K2NaLiNb4O8 [P-3m1]; r2SCAN+rVV10; formation energy from the elements -2.50 eV/atom
Tc3CN [P63mc]; r²SCAN; formation energy from the elements -0.06 eV/atom
Li2MgAs2 [P31m]; r2SCAN+rVV10; formation energy from the elements -0.57 eV/atom
IrWO5 [P-1]; r2SCAN+rVV10; formation energy from the elements -1.64 eV/atom
Ba5LaRu2Nb8O30 [P4/m]; r²SCAN; formation energy from the elements -2.92 eV/atom
HfOS [P213]; r²SCAN; formation energy from the elements -2.81 eV/atom
Sc3Ge2 [Cmme]; r²SCAN; formation energy from the elements -0.91 eV/atom
VMoN2 [P63/mmc]; r²SCAN; formation energy from the elements -0.82 eV/atom
MgO [Fm-3m], treated as non-magnetic; r2SCAN+U+rVV10; formation energy from the elements -3.05 eV/atom; vs observed: MgO (Fm-3m): formation enthalpy -3.118 eV/atom
Ti9N [Cmmm]; r²SCAN; formation energy from the elements -0.42 eV/atom
Ac2NiHfSbAsF4 [P3m1]; HSE06; formation energy from the elements -2.84 eV/atom
TmTe [Fm-3m]; r²SCAN; formation energy from the elements -1.39 eV/atom
hollandite TiO2 [I4/m]; r²SCAN; formation energy from the elements -3.26 eV/atom; vs observed: TiO2 (phase not stated): formation enthalpy -944.7 kJ/mol (from enthalpy of combustion of the metal)
Zn2Au2O3 [C2/c]; r²SCAN; formation energy from the elements -0.79 eV/atom
Ti2Co3RhIn2 [P4/nmm]; r²SCAN; formation energy from the elements -0.39 eV/atom
WNi3P4 [Pmmn], no spin; r2SCAN+rVV10; formation energy from the elements -0.34 eV/atom
B6OS6 [P-3m1]; r2SCAN+rVV10; formation energy from the elements -0.74 eV/atom
VTeF [Cmmm]; r2SCAN+rVV10; formation energy from the elements -1.65 eV/atom
RhAu3Sb2 [P21/c]; r2SCAN+rVV10; formation energy from the elements -0.20 eV/atom
BiIn2Te4 [I4/m]; r2SCAN+rVV10; formation energy from the elements -0.30 eV/atom
Cs4PtAu2 [I-42d]; r²SCAN; formation energy from the elements -0.25 eV/atom
ZnAl3O5 [P21/m]; r²SCAN; formation energy from the elements -2.89 eV/atom
TeSO [P-1]; r2SCAN+rVV10; formation energy from the elements -0.51 eV/atom
Be2AlGe2N5 [C2221]; r²SCAN; formation energy from the elements -0.92 eV/atom